First-principles data

[RPBE//rev-vdW-DF2] dissociation step N₂(a) → 2 N(a) over Ru(0001) with an adlayer of 9.8 NH per nm², surface cell area 1.02 nm² (remark: the layer rearranges into a higher form than its reference, and a lower one may exist; the barrier may be too high, as the path starts above the reactants' lowest state; the reactant is unbound in this method, so this means little): activation barrier from the adsorbed reactant = 2.80 eV
[r2SCAN+rVV10//rev-vdW-DF2] ligand detachment from adsorbed Rh(cyclo[CCHCHCHCH])(cod) to form Rh(cod)* and cyclo[CCHCHCHCH]* on Rh(111), cod: 1,5-cyclooctadiene (remark: the same calculation in rev-vdW-DF2 missed its lab check; the slab's lower magnetic state isn't used): activation barrier from the adsorbed reactant = 0.74 eV
[optB88-vdW//rev-vdW-DF2] reaction Si(CH3)2(N(C(CH3)(NCH(CH3)2))(CH(CH3)2))* → Si(CH3)(N(C(CH3)(NCH(CH3)2))(CH(CH3)2))* + CH3* on Cu(111) (remark: the same calculation in rev-vdW-DF2 missed its lab check; a lower path, on which other bonds change too, may exist; the barrier may be too low, as DFT didn't follow the whole path): activation barrier from the adsorbed reactant = 1.61 eV
[RPBE//rev-vdW-DF2] CH₃CH₂C(O)CCCHCHC* → CH₃CH₂C(C)O* + CCHCHC* on Mo(321): activation barrier from the adsorbed reactant = 1.04 eV
[r2SCAN+rVV10//rev-vdW-DF2] reaction IrCl* → Ir* + Cl* on Ir(111) precovered with 7.8 CO per nm², surface cell area 1.03 nm² (remark: the same calculation in rev-vdW-DF2 missed its lab check on clean surfaces' barriers; the layer rearranges into a higher form than its reference, and a lower one may exist): activation barrier from the adsorbed reactant = 1.32 eV, reverse activation barrier from the separately adsorbed products = 0.56 eV, energy of the transition state less that on the clean surface, both relative to the gas = 0.86 eV
[optB88-vdW//rev-vdW-DF2] CH₃CH₂CH₂CH₃* → CH₃CH₂CH₂CH₂* + H* on Al/Sc-terminated Al₃Sc(111) (remark: the same calculation in rev-vdW-DF2 missed its lab check): activation barrier from the adsorbed reactant = 1.34 eV, energy of the transition state relative to the gas-phase reactant = 0.84 eV